First-principles data

Q: What does DFT-HSE06 give for phosphorus at the oxygen position (PO) in wurtzite BeO (charge state q = 0, spin S = 1/2) (remark: its small supercell probably lowers the symmetry; from a small supercell, whose images affect the defect strongly)?
A: The distance between P and its nearest Be neighbour is 1.91 Å, the radial force constant of the shortest P–Be pair is 14.9 eV/Å², the interatomic distance r_P–Be (2nd nearest Be) is 1.94 Å, the k_stretch(P–Be) for the 2nd closest Be atom to P is 13.1 eV/Å², the P–Be distance (3rd nearest Be atom) is 1.95 Å and the P–Be bond-stretching force constant k (3rd closest Be atom) is 9.3 eV/Å².